Calculated properties

With TASK, we obtain for O vacancy near the amorphous HfO$_2$/amorphous In$_2$O$_3$ interface (d = 2.0 Å from interface 1 into a-HfO$_2$, first shell 3 Hf / 1 In) (remark: one site in one model; shallow levels aren't counted; a lower state of another sort isn't counted; a lower structure may be missing) a stable charge across the gap of amorphous In2O3 of 2 e. With r²SCAN, we obtain for vacancy-mediated Os diffusion in cubic ScAl in Pm-3m (substituting for Al, as a complex with a vacant Al site) a Bader charge of Os (in the lowest state) of -2.88 e, a magnetic moment of Os (in the lowest state) of 0 μB, a relaxation volume (in the lowest state) of -10.6 Å³, a shortest Os-Sc distance (in the lowest state) of 2.81 Å and a shortest Os-Al distance (in the lowest state) of 3.25 Å.